According to HSE06, RuNbO4 (Cmmm) has a net magnetic moment μ of 0.18 Bohr magnetons per atom.
According to PBEsol, Al2 La1 O6 Sc1 (P-3m1) (remark: without LO-TO splitting) has a highest phonon wavenumber at q = 0 (without LO–TO splitting) of 840 1/cm.
According to PBEsol, Na1 O1 Tl1 (P4/nmm) has a theoretical density of 6.697 g cm⁻³, a mean distance to the closest neighbouring atom of 2.326 Å, a lattice constant a of 5.229 Å, a c of 4.414 Å and an average Tl-site bond length (4 nearest neighbors) of 2.629 Å.
At the GFN1-xTB (tight binding) level, As1 Ga1 In1 P1 (P3m1) (pressure: 1 GPa) shows an average volume per atom of 24.0 Å^3/atom.